At the r2SCAN level, CuHf2N [Cmcm] shows a partial DOS of Hf 5d states at E_F per eV and Hf atom of 0.50, a partial DOS of Cu 3d states at E_F per eV and Cu atom of 0.070 and a partial DOS of N 2p states at E_F per eV and N atom of 0.071.
According to r2SCAN+rVV10 shifted to the HSE06 gap, Au2Cs6H3Cl [C2/m] has a long-wavelength refractive index of 2.11, a high-frequency dielectric constant of 4.47, a refractive index at a wavelength of 589 nm of 2.72, a long-wavelength Δn of 0.327, a birefringence Δn at 589 nm of 1.247 and a direct absorption onset at α = 1 μm⁻¹ of 2.17 eV.
At the r2SCAN level, Ni12Yb2P7 [P-6] shows a nearest-neighbour Ni–P distance of 2.14 Å and a nearest-neighbour Yb–P distance of 2.82 Å.
At the r2SCAN level, GaEr3S6 [Cmc21] shows an erbium 5d occupation number per atom of 1.8, a gallium 4s occupation number per atom of 0.9, an occupied Ga 4s band center relative to the valence band maximum of -7.67 eV, a gallium 4p occupation number per atom of 1.7, a sulfur 3p occupation number per atom of 4.7 and an occupied S 3p band center relative to the valence band maximum of -2.11 eV.
At the r2SCAN level, Cu3Ba2Si5 [Ibam] shows a L* value of 76, a colour parameter a* of -1, a CIELAB yellow-blue coordinate b* of 1 and a CIELAB chroma of 1.
At the r2SCAN level, InNi5Se8 [F-43m] shows a selenium 4p band centre (filled states only, Fermi level at zero) of -3.55 eV.
According to r2SCAN+rVV10, Tl3KRb2Cl6 [C2/m] has an enthalpy of formation of -1.72 eV per atom.
According to r2SCAN, AuAcAsH [P3m1] has a cell volume per atom of 20.1 A^3/atom.
According to r2SCAN, SrPbTi2O6 [Amm2] has a lead 6s occupation number per atom of 1.8, an occupied Pb 6s band center relative to the valence band maximum of -5.47 eV, a lead 6p occupation number per atom of 0.9, an occupied Pb 6p band center relative to the valence band maximum of -3.55 eV, a titanium 3d occupation number per atom of 2.0 and an occupied Ti 3d band center relative to the valence band maximum of -3.66 eV.
At the r2SCAN level, GaRb3O3 [C2/m] shows a single-crystal elastic constant C11 of 79.4 GPa, a single-crystal elastic constant C12 of 19.7 GPa, a single-crystal elastic constant C13 of 44.3 GPa, a single-crystal elastic constant C22 of 58.3 GPa, a single-crystal elastic constant C23 of 23.1 GPa and a single-crystal elastic constant C33 of 55.9 GPa.
At the r2SCAN level, Ba2Pd6AlP [R-3m] shows a volume-normalised absorption cross-section of a small spherical particle in water over 400–700 nm of 18 μm²/μm³ and a volume-normalised absorption cross-section of a small spherical particle in water over 700–1350 nm of 5.0 μm²/μm³.
According to r2SCAN shifted to the HSE06 gap, YRbCs2F6 [P-1] has a long-wavelength refractive index of 1.47, a high-frequency dielectric constant of 2.15, a refractive index at a wavelength of 589 nm of 1.47, a long-wavelength Δn of 0.002, a birefringence Δn at 589 nm of 0.002 and a reciprocal dispersive power of 87.